First-principles data

* Sc9Al3N2 in P-3m1, #164, +3% biaxial strain in the (0001) plane: r2SCAN volume 19.5 Å³ per atom
* hexagonal WC in P-6m2: r2SCAN density of states within about 0.2 eV of the Fermi level 0.132 states/eV per atom, energy relative to the P4/nmm structure -456.5 meV/atom